Computed values

the reaction Ru(PhEt)(chd)* → Ru(cyclo[CH2CHCHCHCHCH])(PhEt)* + H* on Ru(10-15) precovered with 1.2 PhEt per nm² (1.69 nm² cell, PhEt: ethylbenzene, chd: 1,3-cyclohexadiene) was studied in harmonic transition-state theory on rev-vdW-DF2 (remark: this method missed its lab check on clean surfaces' barriers; may be too fast, as any rise to the separated fragments isn't counted), where its log₁₀ of the reaction probability per gas-surface collision at 300 °C, without blocking by the layer equals 0.0.
Within harmonic transition-state theory on r2SCAN+rVV10//rev-vdW-DF2, HCOOH* dissociation into COOH* + H* on the Ir(211) surface at an acac coverage of 1.6 nm⁻² (1.82 nm² cell, acac: acetylacetonate) (remark: the same calculation in rev-vdW-DF2 missed its lab check on clean surfaces' barriers; the layer has a lower arrangement that the search missed; counts from the reactant's rearranged layer; the top may be too high, as its layer is in a higher form than the reactant's; the search may have missed a lower arrangement of the layer; any barrier to entering the layer is left out) is found to have a log₁₀ of the reaction probability per gas-surface collision at 300 °C, without blocking by the layer of 0.0.